Calculated properties

compound & system & method & remark & result \\
\hline
clean W(110) vs. amorphous HfO$_2$ with 6.7 OH/nm² & initial uptake of MoO2Cl2 after the inhibitor butanal (100 Pa; a full layer wherever it stays), P$_{prec}$ = 10 Pa & transition-state theory on r²SCAN+rVV10 (no better than guessing on published processes) & this method missed its lab check on sticking probabilities; first steps on ideal surfaces, not a film's selectivity; one patch of a glass that a learned potential made; the limits are for a further step that takes 1 s or no time; this approach missed its lab check on selectivity; uptake on HfO2 is rough; uptake on W(110) may be too high & lower limit of log10 of the uptake-rate ratio W(110)/HfO$_2$ at 400 °C -2.6; lower limit of log10 of the uptake-rate ratio W(110)/HfO$_2$ at 550 °C -5.3; upper estimate of log10 of the uptake rate on W(110) relative to HfO$_2$ at 400 °C 0.0; upper estimate of log10 of the uptake rate on W(110) relative to HfO$_2$ at 550 °C 0.0 \\
the reaction ZnCl* → Zn* + Cl* on Ru(0001) & - & r²SCAN+rVV10//rev-vdW-DF2 & this method puts whole depositions too far uphill & energy change of the surface reaction, each species adsorbed on its own -0.61 eV \\
H-transfer step from adsorbed CH$_3$C(O)O to the Rh(211) surface, CH$_3$C(O)O* → CH$_2$C(O)O* + H* & - & optB88-vdW//rev-vdW-DF2 & the same calculation in rev-vdW-DF2 missed its lab check & E$_{TS}$ − E$_{IS}$, with the adsorbed reactant as initial state 1.16 eV \\
gas-phase dissociative ionization e⁻ + GeCl3(dmp) → GeCl2(dmp)⁺ + Cl + 2 e⁻ & dmp: 3-dimethylaminopropyl & r²SCAN-D4//ωB97X-D3(BJ) & not checked against measurements & minimum energy thermochemically required for the reaction at 0 K 9.12 eV \\